Computed values

Bf-titanium monoboride
functional: DFT (r2SCAN)
density of states within about 0.4 eV of the Fermi level: 0.518 states/eV per atom

Tl2CrFeF6 (I4/mmm)
functional: TASK
largest spin moment on one atom: 3.884 μB

Ta3MoC2 (P3m1), neutral molybdenum-site vacancy, supercell of 24 atoms
functional: DFT (r2SCAN)
density of states within about 0.4 eV of the Fermi level: 0.360 states/eV per atom

Mg3NbFe8 (Cm)
functional: r2SCAN+rVV10
density of states within about 0.4 eV of the Fermi level: 0.705 states/eV per atom
spin polarisation near the Fermi level: -37.04 %
largest spin moment on one atom: 2.635 μB

IrAlO4(100) (Cmmm), d_slab = 6.2 Å
functional: DFT (PBEsol)
surface energy: 2.10 J/m²

Ti5Si(10-10) (R32), d_slab = 8.6 Å
functional: DFT (r2SCAN)
mean distance to the nearest neighbour: 2.664 Å
distance between the film's outermost nuclei: 7.447 Å
shortest distance between two atoms: 2.580 Å

W2RhCo (I4/mmm), zirconium incorporated on the tungsten sublattice, sublattice concentration 1/16
functional: SOGGA
density of states within about 0.4 eV of the Fermi level: 0.684 states/eV per atom

Nb2WMo (P4/mmm), neutral C interstitial, 32-atom cell, from the pure elements
functional: PET-OMat-S (machine-learned potential)
defect formation energy: 0.23 eV

BaPd2Al(100) (Pmmn), d_slab = 8.6 Å
functional: DFT (LDA)
work function: 3.39 eV

Au3In3BiSb2 (P3m1), gallium incorporated on the gold sublattice (next to 4 In and 4 Sb), sublattice concentration 1/12
functional: DFT (r2SCAN)
remark: doubtful
substitution energy: 0.61 eV

Hf4GePN2 (P-6m2)
functional: PET-MAD-S 1.6 (machine-learned potential)
bulk modulus: 183 GPa

BaGeAsP (I2_12_12_1)
functional: DFT (r2SCAN)
remark: doubtful
mean electron mass: 0.34 electron masses